Simulation summary

Q: What does r2SCAN+U give for Tl2Ba3SrCu2HgO10 in I4mm, No. 107?
A: The mean Bader charge (Tl) is 1.40 e, the mean Bader charge (Ba) is 1.55 e, the mean Bader charge (Sr) is 1.61 e, the mean Bader charge (Cu) is 1.11 e, the mean Bader charge (Hg) is 0.68 e and the mean Bader charge (O) is -1.20 e.

Task: estimate the r2SCAN with spin–orbit coupling result for NbV2Au2 intermetallic in I4/mmm, No. 139.
Answer: magnetic anisotropy constant 2.35 MJ/m³ and magnetic anisotropy energy 0.60 meV per magnetic atom

Task: estimate the DFT-r2SCAN result for MgNb2Co3Sb3 (magnesium niobium cobalt antimonide) in Cc, No. 9.
Answer: elastic constant (C44) 91.9 GPa, elastic constant (C55) 92.3 GPa, elastic constant (C66) 85.5 GPa, elastic constant (C15) -10.9 GPa, elastic constant (C25) 10.6 GPa and elastic constant (C35) -0.8 GPa

Q: What does DFT-HSE06 give for TlIn2PaBr8 (thallium indium protactinium bromide) in P2/m, No. 10?
A: The calculated least direct gap is 1.49 eV, the calculated band gap with spin-orbit coupling is 1.28 eV and the calculated least direct gap with spin-orbit coupling is 1.30 eV.

Task: estimate the DFT-r2SCAN result for Ca2Pt2Au intermetallic in Immm, No. 71.
Answer: field gradient Vzz (Ca) -2.41 ×10²¹ V/m², field gradient's asymmetry (Ca) 0.69, quadrupole coupling size (Ca) 2.37 MHz and highest NQR line (Ca) 0.483 MHz

Task: estimate the DFT-r2SCAN result for Sr3AlSi3 (strontium aluminum silicide) in C2/m, No. 12.
Answer: shear modulus 31.9 GPa, Young's modulus 77.1 GPa, Poisson ratio 0.21, density 3.38 g/cm³, hydrostatic bulk modulus 43.1 GPa and universal anisotropy index 0.37

Task: estimate the r2SCAN+U shifted to the HSE06 gap result for Rb2NiSnF6 (rubidium nickel tin fluoride) in Fm-3m, No. 225.
Answer: onset of direct absorption at 10 per μm 4.70 eV, direct absorption at 589 nm 0.00 per μm and efficiency of an ideal solar cell 0.5 μm thick by direct absorption 0.0 %

Q: What does r2SCAN+rVV10 shifted to the HSE06 gap give for Cs3NdBi2Te6 (cesium neodymium bismuth telluride) in C2/m, No. 12?
A: The refractive index at long wavelengths is 2.95, the electronic permittivity is 8.71, the refractive index at 589 nm is 3.64, the birefringence at long wavelengths is 0.275, the birefringence at 589 nm is 0.673 and the onset of direct absorption at 1 per μm is 2.47 eV.

Q: What does DFT-r2SCAN give for BaGdB12 (barium gadolinium boride) in P4/mmm, No. 123?
A: The plasma frequency is 3.44 eV, the rms Fermi velocity is 7.46 ×10⁵ m/s, the resistivity times mean free path is 32.1 ×10⁻¹⁶ Ω m², the lowest plasma frequency is 2.69 eV, the highest plasma frequency is 3.76 eV and the resistivity times mean free path along best axis is 26.9 ×10⁻¹⁶ Ω m².

Task: estimate the DFT-r2SCAN result for BaNd2PdO5 (barium neodymium palladium oxide) in P4/mbm, No. 127.
Answer: hole mass (in the ab plane) 4.7 m_e and hole mass (along c) 2.9 m_e

Q: What does r2SCAN+U give for Rb2MgNiF6 (rubidium magnesium nickel fluoride) in P4/mmm, No. 123?
A: The nearest neighbours (Mg–F) is 2.02 Å, the nearest neighbours (Ni–F) is 2.04 Å and the nearest neighbours (Rb–F) is 2.87 Å.

Q: What does DFT-r2SCAN give for ZrTa5 intermetallic in Cmmm, No. 65?
A: The field gradient Vzz (Zr) is 3.70 ×10²¹ V/m², the field gradient's asymmetry (Zr) is 0.80, the quadrupole coupling size (Zr) is 15.8 MHz and the highest NQR line (Zr) is 4.31 MHz.

Q: What does DFT-r2SCAN give for FeU2S5 in C2/c?
A: The electron effective mass is 17.00 m_e.

Task: estimate the DFT-r2SCAN result for Ta5Ga intermetallic in Cmmm, No. 65.
Answer: plasma frequency 4.28 eV, rms Fermi velocity 3.65 ×10⁵ m/s, resistivity times mean free path 10.7 ×10⁻¹⁶ Ω m², lowest plasma frequency 3.47 eV, highest plasma frequency 5.32 eV and resistivity times mean free path along best axis 6.96 ×10⁻¹⁶ Ω m²

Task: estimate the DFT-r2SCAN result for Pd4Au5Bi intermetallic in C2/m, No. 12.
Answer: mean Bader charge (Pd) -0.04 e, mean Bader charge (Au) -0.12 e and mean Bader charge (Bi) 0.77 e

Q: What does DFT-r2SCAN give for TiGaAl2 intermetallic in I4/mmm, No. 139?
A: The elastic constant (C11) is 209 GPa, the elastic constant (C12) is 104 GPa, the elastic constant (C13) is 44.6 GPa, the elastic constant (C33) is 236 GPa, the elastic constant (C44) is 96.3 GPa and the elastic constant (C66) is 141 GPa.